Computed values

Q: What does r2SCAN+rVV10 give for orthorhombic KCu2Cl4 in Fddd?
A: The μ_0M_s is 0.070 T and the spin polarisation at the Fermi level is -100 %.

Q: What does DFT-r2SCAN give for ZrTaRu2 in Fm-3m?
A: The μ_0M_s is 0.058 T and the spin polarisation at the Fermi level is 46 %.

Q: What does DFT-r2SCAN give for tetragonal V5WRu4 in P4/mmm?
A: The μ_0M_s is 0.20 T and the spin polarisation at the Fermi level is 67 %.

Task: estimate the r2SCAN+U result for monoclinic KVP2O7 in P2_1/c.
Answer: μ_0M_s 0.16 T

Task: estimate the DFT-r2SCAN result for rhombohedral K2EuNb6Cl18 in R-3.
Answer: μ_0M_s 0.12 T

Q: What does DFT-r2SCAN give for tetragonal Sr2NiIr3Si4 in P-4m2?
A: The μ_0M_s is 0.026 T and the spin polarisation at the Fermi level is 0.0 %.

Q: What does DFT-r2SCAN give for Na5Cu3(PO4)4 in P-1?
A: The μ_0M_s is 0.071 T and the spin polarisation at the Fermi level is -100 %.

Q: What does r2SCAN+rVV10 give for cubic AlV2Te4 in Fd-3m?
A: The μ_0M_s is 0.31 T and the spin polarisation at the Fermi level is 100 %.

Q: What does r2SCAN+rVV10 give for triclinic C22H28CoN2O10 in P-1?
A: The μ_0M_s is 0.061 T.

Task: estimate the DFT-r2SCAN result for trigonal MgRuIrO6 in P-31c.
Answer: μ_0M_s 0.13 T and spin polarisation at the Fermi level 86 %

Q: What does DFT-r2SCAN give for orthorhombic V6PtGa in Amm2?
A: The μ_0M_s is 0.006 T and the spin polarisation at the Fermi level is 3 %.

Q: What does DFT-r2SCAN give for tetragonal Pd3Pt2 in I4/mmm?
A: The μ_0M_s is 0.30 T and the spin polarisation at the Fermi level is -48 %.

Q: What does r2SCAN+U give for CuNi3O6 in Cmmm?
A: The μ_0M_s is 0.13 T and the spin polarisation at the Fermi level is -65 %.

Task: estimate the DFT-r2SCAN result for monoclinic CrIrSe4 in P2_1/c.
Answer: μ_0M_s 0.16 T and spin polarisation at the Fermi level 7 %

Q: What does DFT-r2SCAN give for cubic Ba4SrNb3O12 in Im-3m?
A: The μ_0M_s is 0.038 T and the spin polarisation at the Fermi level is 80 %.

Task: estimate the r2SCAN+U result for trigonal LiAgMoCl6 in P-31c.
Answer: μ_0M_s 0.11 T

Q: What does DFT-r2SCAN give for monoclinic Cs4Nb3Si4O17 in C2/m?
A: The μ_0M_s is 0.027 T.

Q: What does DFT-r2SCAN give for TiTa6Mo5 in Cmmm?
A: The μ_0M_s is 0.038 T and the spin polarisation at the Fermi level is 1 %.

Task: estimate the r2SCAN+rVV10 result for tetragonal Cs2TaBr2Cl4 in I4/mmm.
Answer: μ_0M_s 0.041 T

Task: estimate the DFT-r2SCAN result for rhombohedral Pd2PtAu in R-3m.
Answer: μ_0M_s 0.18 T and spin polarisation at the Fermi level -43 %

Task: estimate the DFT-r2SCAN result for rhombohedral Rb2MnIr3O12 in R-3m.
Answer: μ_0M_s 0.12 T and spin polarisation at the Fermi level 39 %

Task: estimate the DFT-r2SCAN result for monoclinic Cr5Te6Se2 in C2/m.
Answer: μ_0M_s 0.53 T and spin polarisation at the Fermi level 46 %

Q: What does DFT-r2SCAN give for orthorhombic TiV2Ir5 in Pbam?
A: The μ_0M_s is 0.092 T and the spin polarisation at the Fermi level is 31 %.

Task: estimate the DFT-r2SCAN result for BaCu3Rh4O12 in Im-3.
Answer: μ_0M_s 0.056 T and spin polarisation at the Fermi level -74 %

Task: estimate the r2SCAN+rVV10 result for monoclinic C6H12CuN4OS2 in Cc.
Answer: μ_0M_s 0.042 T

Task: estimate the r2SCAN+U result for TiO in P1.
Answer: μ_0M_s 0.16 T and spin polarisation at the Fermi level 91 %

Task: estimate the r2SCAN+U result for monoclinic Na2AgCeBr6 in C2.
Answer: μ_0M_s 0.037 T

Q: What does r2SCAN+U give for monoclinic lithium cerium tetraphosphate (LiCeP4O12) in C2/c?
A: The μ_0M_s is 0.050 T.

Q: What does DFT-r2SCAN give for orthorhombic Y3Ir2Si2 in Pbcm?
A: The μ_0M_s is 0.043 T and the spin polarisation at the Fermi level is -3 %.

Q: What does r2SCAN+U+rVV10 give for tetragonal TlCuCoCl4 in I-4?
A: The μ_0M_s is 0.19 T.

Q: What does DFT-r2SCAN give for tetragonal PuAm4O10 in I4/mmm?
A: The μ_0M_s is 1.43 T and the spin polarisation at the Fermi level is 100 %.

Q: What does DFT-r2SCAN give for monoclinic Ca2ZrRuO6 in P2_1/c?
A: The μ_0M_s is 0.19 T and the spin polarisation at the Fermi level is -100 %.